(1 0 1)-oriented SnGeSiO6 surface [#102] by DFT (r2SCAN) -> surface energy γ 0.8 J/m^2
Ce7O12 [R-3] by DFT (r2SCAN) -> Wulff shape elongation 1, equilibrium crystal shape (ECS) flatness 1.09, average surface energy of the equilibrium crystal shape 0.83 J/m^2, formation energy at a particle size of 5 nm -3.637 eV atom⁻¹, sphericity (Wulff construction) 0.86
Sr7Cu24CdO32 [Cmmm] by r²SCAN+U -> shear modulus 43 GPa, elastic modulus 112 GPa
TlBa2IrNb2O9 [#166] by DFT (r2SCAN) -> B_0 112 GPa
Sr9Lu3ScGa2O18 [P-3c1] by DFT (r2SCAN) -> density 6.33 g/cm^3, energy above the convex hull of competing phases 26 meV per atom, cohesive energy 5.86 eV atom⁻¹
Sr2Zr3N5 [#194] by DFT (r2SCAN) -> magnetic moment per atom 0.0 μB/atom
calcium magnesium nitride (CaMg2N2) [#164] by DFT (r2SCAN) -> V/N 13 Å³ per atom
(1 1 0)-oriented CsCl-type ruthenium aluminide surface, slab: large by DFT (r2SCAN) -> E_ad of C using r²SCAN 1.33 eV, E_ad of O using r²SCAN -0.77 eV, r²SCAN adsorption energy difference ΔE_C* − ΔE_O* 2.10 eV
CrC16S7F48 [P1] by G0W0@r²SCAN -> calculated smallest vertical QP gap minus fundamental QP gap (G₀W₀ without e–h interaction) 0.00 eV
Ca3Cd(O2)4 [#3] by DFT (r2SCAN) -> formation energy -1.8 eV atom⁻¹
polar Dion–Jacobson phase CsNdNb2O7 by DFT (PBEsol) -> formation energy -2.9 eV atom⁻¹
(0 3 2)-oriented Ge2SiSe4Br4 surface [#17] by r²SCAN+rVV10 (remark: perhaps lowered by a distortion) -> surface energy γ 0.1 J/m^2
(1 0 0)-oriented SrNd2Ga2O7 surface [#9] by DFT (r2SCAN) (remark: may be polar) -> surface energy γ 1.4 J/m^2
CsK3Sn2Cl8 [#1] by r²SCAN+rVV10 -> V/N 30 Å³ per atom
Hf2RePt [Fm-3m], (331) surface by DFT (r2SCAN) -> surface energy γ 2.2 J/m^2
Zn2SnSiP4 [I-4] by r²SCANh -> V/N 21 Å³ per atom
Ca3Ni2GeSi3O15 [#2] by DFT (r2SCAN) -> shear modulus 77 GPa, elastic modulus 196 GPa
HgAu2O(CO3) [#1] by hybrid DFT (HSE06) -> calculated smallest valence-to-conduction band separation at the same k-point 2.54 eV
(1 1 0)-oriented Rb2LiGdH6 surface [#225] by DFT (r2SCAN) -> surface energy γ 0.3 J/m^2
NbIr5Sn2 [#65], spin polarisation off by DFT (r2SCAN) -> formation energy -0.2 eV atom⁻¹
Ba6Mn5V2O3(PO4)(P2O7)5 [#1] by r²SCAN+U -> shear modulus 23 GPa, elastic modulus 61 GPa
Rb2Te3 [Immm] by r²SCAN+rVV10 -> density 4.71 g/cm^3, energy above the convex hull of competing phases -20 meV per atom, cohesive energy 2.71 eV atom⁻¹
CsKAl6O4N4 [#21] by DFT (r2SCAN) -> shear modulus 60 GPa, elastic modulus 155 GPa
Ti5C4Bi [#194] by DFT (r2SCAN) -> shear modulus 105 GPa, elastic modulus 262 GPa
AgAu2Sc2InO6 [C2/m], (31-2) surface by DFT (r2SCAN) -> ionization energy 5.3 eV
ThMo6Se3S5 [#146] by r²SCAN+rVV10 -> magnetic moment per atom 0.0 μB/atom
PdZr5Mo12O48 [#147] by r²SCAN+rVV10 -> V/N 15 Å³ per atom
K2Nd18Te21 [#147] by r²SCAN+rVV10 -> Wulff shape elongation 1, equilibrium crystal shape (ECS) flatness 1, average surface energy of the equilibrium crystal shape 0.53 J/m^2, formation energy at a particle size of 5 nm -1.535 eV atom⁻¹
KNbN2 [#152] by DFT (r2SCAN) -> density 3.66 g/cm^3, energy above the convex hull of competing phases 105 meV per atom, cohesive energy 5.12 eV atom⁻¹
(0001)-oriented ilmenite-type magnesium metagermanate surface [#148] by r²SCAN+rVV10 -> electron affinity (semilocal DFT) 1.07 eV, semilocal ionisation potential IP = E_vac − E_V 5.92 eV
Ag2SiTe2Se [#36] by HSE06+D3 -> formation energy -0.1 eV atom⁻¹
Sc5GeNb18S36 [#149] by DFT (r2SCAN) -> shear modulus 61 GPa, elastic modulus 149 GPa